First-principles data

| formula | space group | system | method | remark | result | measured |
|---|---|---|---|---|---|---|
| Al2AsSb | R3m | neutral Al vacancy (next to 3 As and 1 Sb), 28-atom cell | LDA | - | calculated width of the largest electronic gap close to E$_F$ 0.768 eV; calculated occupied-unoccupied gap 0.000 eV | - |
| NaBiS2 | R-3m | (11-20) surface, 16.3 Å film | r2SCAN | - | surface energy γ 0.5 J m⁻² | - |
| barium titanium niobium oxide Ba$_2$TiNbO$_6$ | Fm$\bar{3}$m | - | PBE | - | formation energy per atom -2.9 eV atom⁻¹ | - |
| Cs$_6$OCl$_4$ | R$\bar{3}$c | - | PBE | doubtful: it includes the strain energy of another functional's geometry | formation energy per atom -1.7 eV atom⁻¹ | - |
| Si$_7$C | Amm2 | neutral oxygen in an interstitial position (O$_{i}$), supercell size: 32 atoms | PW91 | - | density of states within about 0.4 eV of the Fermi energy 0.090 states/eV per atom | - |
| AlGa$_7$As$_4$Sb$_4$ | P3m1 | - | PET-MAD-S 1.6 (machine-learned potential) | - | mean atomic volume 26 Å^3/atom | - |
| C54 TiSi$_2$ | - | - | PBE+rVV10L | - | calculated E$_{gap}$ 0.0 eV | band gap 0 eV (face-centred orthorhombic, a metal, no gap) |
| HfZrNb$_4$C$_2$N$_4$ | C2/m | - | MACE-MPA-0 (machine-learned potential) | - | maximum zone-centre phonon frequency ω$_{max}$ of the modelled cell 607.5 cm⁻¹; ΔH$_{mix}$ relative to ZrNb$_2$CN$_2$ (Immm) and HfNb$_2$CN$_2$ (Immm) -2.489 meV atom⁻¹ | - |
| Mo12CoPtAl2 | Fm-3 | - | PBE | - | density of states within about 0.4 eV of the Fermi energy 0.819 states/eV per atom; spin polarization near E$_F$ -7.36 %; largest on-site spin moment 0.604 μ_B; ΔH$_{mix}$ relative to Mo$_6$PtAl (Pm$\bar{3}$) and Mo$_6$CoAl (Pm$\bar{3}$) -0.445 meV atom⁻¹ | - |
| Ge$_7$C | P$\bar{4}$3m | neutral carbon interstitial (C$_{i}$), in the carbon-rich limit, using a cell of 32 atoms | RPBE | doubtful: it includes the strain energy of another functional's geometry | E$_f$ 2.7 eV | - |
| cobalt nickel silicide CoNiSi$_4$ | P4/mmm | (101) slab, 9.2 Å thin film | PBE | doubtful: it includes the strain energy of another functional's geometry | surface energy γ 1.3 J m⁻² | - |
| Pt$_2$GeSi | Pmn2$_1$ | aluminum replacing germanium (AlGe), on 1 of 8 sublattice sites | PBE | doubtful: it includes the strain energy of another functional's geometry | ΔE$_{sub}$ -1.3 eV | - |